We ran rev-vdW-DF2 on cubic tantalum(IV) carbide and found that its d_min(C-C) is 3.156 Å, its shortest C-Ta interatomic distance is 2.232 Å and its d_min(Ta-Ta) is 3.156 Å.

We ran B2GP-PLYP-D3(BJ)//ωB97X-D3(BJ) on the gas-phase dissociation IrCp(CO)(SMe2) → IrCp(CO) + Me2S (remark: not checked against measurements; a ground state's spin is unsure) and found that its 0 K bond dissociation energy is 2.49 eV.

When an H atom (neighbours In at 1.77 Å (which has 4 O), Ga at 2.02 Å (4 O); nearest O at 2.36 and 2.60 Å) at an O vacancy holding two H (charge +1; as two H on metals; the missing O was bonded to 1 In and 3 Zn; nearest metals Zn at 2.0 Å, Zn at 2.1 Å, In at 2.2 Å, Zn at 2.8 Å and Zn at 3.3 Å) in amorphous In-Ga-Zn oxide (In:Ga:Zn = 3:1:1) is calculated with LAK on r2SCAN geometries (remark: a learned potential made the glass; the structure isn't a minimum in HSE06; this form is never the stable one in HSE06), the ¹H isotropic hyperfine parameter a is 132 MHz, the A_min(¹H) (hyperfine principal value of smallest magnitude) is 130 MHz, the ¹H hyperfine coupling tensor principal component (intermediate in magnitude) is 132 MHz and the principal hyperfine parameter Aii of ¹H (largest in magnitude) is 134 MHz.

When C2H4* → CH2CH* + H* on Ir(111) is calculated with harmonic transition-state theory on optB88-vdW//rev-vdW-DF2 (remark: the same calculation in rev-vdW-DF2 missed its lab check on barriers), the 200 °C forward rate constant, log10(k/s⁻¹) is 9.6, the 300 °C forward rate constant, log10(k/s⁻¹) is 10.1, the 400 °C forward rate constant, log10(k/s⁻¹) is 10.5, the log10 of the site-normalized backward rate constant in s⁻¹ at unit coverages, 300 °C is 8.5 and the log10 of the reactive sticking probability at 300 °C is 0.0.

We ran ωB97M-V//r2SCAN+rVV10 on the reaction O-Hf(C5H5)(NMe2)2* + H2O → O-Hf(C5H5)(NMe2)(OH)* + HNMe2 (co-reactant's ligand exchange; following O-H* + HfCp(NMe2)3 → O-Hf(C5H5)(NMe2)2* + HNMe2; the grafted Hf is bonded to one O of the surface) on amorphous Ta2O5 with 4.7 OH groups per square nanometer (1.27 nm² cell) (remark: r2SCAN+rVV10 missed its lab check on barriers; a higher saddle may lie on the way; a lower path may exist; one patch of a glass that a learned potential made; other bonds change too; the barrier may be largely the molecule's release from another site) and found that its barrier for the back reaction of the adsorbed products is 1.18 eV and its Ea,overall incl. desorption (largest energy increase from any state to a later one) is 1.40 eV.

When the gas-phase reaction Te(NMe2)2 → TeH(NMe2) + MeN=CH2 is calculated with transition-state theory on PBE0-D3(BJ) (remark: not checked against measurements), the log10(k∞/s⁻¹) at 200 °C is -6.2, the log10(k∞/s⁻¹) at 300 °C is -2.7 and the log10(k∞/s⁻¹) at 400 °C is -0.1.

We ran r2SCAN+rVV10 on clean monoclinic HfO2(001) substrate after CH4 adsorption (coverage 0.95 per nm², intact) (remark: the surface is metastable, as it has a lower form) and found that its surface distortion energy is 0.05 eV, its adsorbate deformation energy is 0.03 eV, its interaction energy of the deformed adsorbate and surface is -0.37 eV, its adsorption energy contribution from nonlocal vdW correlation is -0.15 eV, its adsorption ΔZPE is 0.04 eV and its highest harmonic wavenumber of the adsorbate is 3162 cm^-1.

We ran r²SCAN on Ia-3 In2O3 containing 1.9×10²¹ Hf atoms/cm³ in place of 6.25% of the In atoms (periodic array of neutral dopants, site beside 6 O, at the undoped r2SCAN lattice, site symmetry 2, no spin-orbit coupling) (remark: the same calculation in HSE06 missed its lab check; another form is close in energy, and other methods may prefer it) and found that its optical bandgap increase with EF raised rigidly in the undoped host bands to give the same electron count is 1.716 eV, its m*_opt (undoped host, rigid bands, same electron concentration) is 0.463 m_0 and its unscreened plasma frequency ħω_p (rigid-band model of the undoped host, same electron density) is 2.38 eV.